* monoclinic NaAgCl2 [No. 10], neutral vacant silver site (site 2 of 2), 24-atom host supercell: GGA-PBE cell spin magnetic moment 1 μB, largest local magnetic moment (spin contribution) 0.229 μB
* trigonal CdZn5S3Se3 [No. 156], antimony-for-sulfur substitution (site 2 of 3), 1 in every 9 substituted: r²SCAN (remark: doubtful: the moment doesn't fit the electron count, so bands are partly filled on this k-mesh) cell spin magnetic moment 0.557 μB, largest local magnetic moment (spin contribution) 0.125 μB
* Li2NbBiO6 [R-3], neutral Nb vacancy, 40-atom cell: GGA-PBEsol cell spin magnetic moment 5.001 μB, largest local magnetic moment (spin contribution) 0.596 μB
* rhombohedral Li2TaNbO6 [No. 146], neutral vacant niobium site, 40-atom host supercell: r²SCAN cell spin magnetic moment 5 μB, largest local magnetic moment (spin contribution) 0.960 μB
* Cd3Mn2Te5 [Cm], Bi substituting for Te (site 3 of 5), 1 in 15: revPBE cell spin magnetic moment 29 μB, largest local magnetic moment (spin contribution) 4.783 μB
* willemite-II Si3N4 [No. 220], neutral vacant nitrogen site, 28-atom host supercell: RPBE cell spin magnetic moment 1 μB, largest local magnetic moment (spin contribution) 0.102 μB
* Mg3ZnO4 [Pm-3m], In substituting for Mg, 1 in 12: vdW-DF (remark: doubtful) cell spin magnetic moment 0.269 μB, largest local magnetic moment (spin contribution) 0.057 μB
* trigonal ordered Mg0.5Zn0.5O [No. 156], nitrogen-for-oxygen substitution (site 1 of 8), 1 in every 24 substituted: GGA-PBE cell spin magnetic moment 0.997 μB, largest local magnetic moment (spin contribution) 0.433 μB
* trigonal Ga2AlAs3 [No. 156], iron-for-gallium substitution (site 1 of 2), 1 in every 8 substituted: DFT-LDA (remark: doubtful: the moment doesn't fit the electron count, so bands are partly filled on this k-mesh) cell spin magnetic moment 3.451 μB, largest local magnetic moment (spin contribution) 2.749 μB
* NaCl-type BaTe, neutral interstitial hydrogen atom, 32-atom host supercell: GGA-PBE cell spin magnetic moment 1 μB, largest local magnetic moment (spin contribution) 0.269 μB
* GeP, silicon-for-phosphorus substitution (site 1 of 3) in a sheet, 1 in every 18 substituted: GGA-PBE cell spin magnetic moment 1 μB, largest local magnetic moment (spin contribution) 0.630 μB
* Ga8TeSe7 [P3m1], neutral Ga vacancy (site 1 of 8), 48-atom cell: r²SCAN+D3(BJ) (remark: doubtful) cell spin magnetic moment 0.242 μB, largest local magnetic moment (spin contribution) 0.015 μB
* La2FeAlO6 [R-3], Ni substituting for Fe, 1 in 4: GGA-PBEsol cell spin magnetic moment 6.001 μB, largest local magnetic moment (spin contribution) 1.540 μB
* Mg2ZnO3 [P-3m1], Au substituting for Zn, 1 in 4: PBEsol+D3(BJ) cell spin magnetic moment 0.994 μB, largest local magnetic moment (spin contribution) 0.484 μB
* rhombohedral ScZnInO4 [No. 160], neutral zinc antisite on the scandium site, 28-atom host supercell: GGA-PBEsol (remark: doubtful: the moment doesn't fit the electron count, so bands are partly filled on this k-mesh) cell spin magnetic moment 0.870 μB, largest local magnetic moment (spin contribution) 0.180 μB
* diamond (C), substitutional fluorine atom, 1 in every 32 substituted: WC cell spin magnetic moment 1 μB, largest local magnetic moment (spin contribution) 0.109 μB
* Cd2Al3CrS8 [R-3m], neutral N interstitial, 28-atom cell: GGA-PBE cell spin magnetic moment 5 μB, largest local magnetic moment (spin contribution) 2.623 μB
* orthorhombic ordered Hf0.25Ti0.75O2 [No. 71], niobium-for-titanium substitution (site 2 of 2), 16.7% Nb doping: DFT-LDA (remark: doubtful) cell spin magnetic moment 0.283 μB, largest local magnetic moment (spin contribution) 0.069 μB
* MnS [R-3m], Sb substituting for S, 1 in 14: r²SCAN cell spin magnetic moment 1 μB, largest local magnetic moment (spin contribution) 4.311 μB
* 24R-SiC, arsenic-for-carbon substitution (site 3 of 8), 12.5% As doping: DFT-LDA (remark: doubtful) cell spin magnetic moment 0.105 μB, largest local magnetic moment (spin contribution) 0.015 μB
* InSbSe2Te, tin-for-antimony substitution in a sheet, 25% Sn doping: HSEsol (remark: doubtful) cell spin magnetic moment 0.500 μB, largest local magnetic moment (spin contribution) 0.092 μB
* rhombohedral KAuC2N2 [No. 148], strontium-for-potassium substitution (site 1 of 2), 1 in every 6 substituted: GGA-PBE (remark: doubtful) cell spin magnetic moment 0.486 μB, largest local magnetic moment (spin contribution) 0.008 μB
* hexagonal Co3Zn2O8 [No. 186], copper-for-zinc substitution (4-fold site), 1 in every 4 substituted: r²SCAN cell spin magnetic moment 6.999 μB, largest local magnetic moment (spin contribution) 0.685 μB
* trigonal InGa3Se3S [No. 156], phosphorus-for-selenium substitution (site 3 of 3), 1 in every 12 substituted: PBE+D3(BJ) (remark: doubtful: the moment doesn't fit the electron count, so bands are partly filled on this k-mesh) cell spin magnetic moment 0.556 μB, largest local magnetic moment (spin contribution) 0.053 μB
* monoclinic Bi2Sb2S3Te3 [No. 8], neutral vacant bismuth site (next to 4 S and 1 Te), 30-atom host supercell: revPBE+D3 (remark: doubtful) cell spin magnetic moment 0.001 μB, largest local magnetic moment (spin contribution) 0.000 μB
* orthorhombic NaSnP [No. 36], silicon-for-phosphorus substitution, (10-10) biaxial strain ε∥ = +1% (ordered-cell indexing), 1 of 8 sublattice sites: GGA-PBEsol (remark: doubtful) cell spin magnetic moment 0.005 μB, largest local magnetic moment (spin contribution) 0.000 μB
* monoclinic ordered SnS1.75Se0.25 [No. 6], arsenic-for-sulfur substitution (site 7 of 7), 1 in every 14 substituted: PBE+D3 (remark: doubtful) cell spin magnetic moment 0.979 μB
* Hg2Zn3S2Se3 [Cm], neutral Hg vacancy (next to 1 S and 3 Se), 30-atom cell: r²SCAN (remark: doubtful) cell spin magnetic moment 0.222 μB, largest local magnetic moment (spin contribution) 0.039 μB
* cubic Li6ZnCl8 [No. 225], neutral interstitial copper atom, 30-atom host supercell: GGA-PBE (remark: doubtful) cell spin magnetic moment 0.109 μB, largest local magnetic moment (spin contribution) 0.094 μB
* MgCdSn2O6 [R3], neutral Mg vacancy, 40-atom cell: GGA-PBE cell spin magnetic moment 2 μB, largest local magnetic moment (spin contribution) 0.136 μB
* GeS, Br substituting for S in a sheet, 1 in 16: GGA-PBE (remark: doubtful: the moment doesn't fit the electron count, so bands are partly filled on this k-mesh) cell spin magnetic moment 0.500 μB, largest local magnetic moment (spin contribution) 0.030 μB
* orthorhombic K2SbNbO6 [No. 25], neutral vacant antimony site, 40-atom host supercell: WC cell spin magnetic moment 5 μB, largest local magnetic moment (spin contribution) 0.693 μB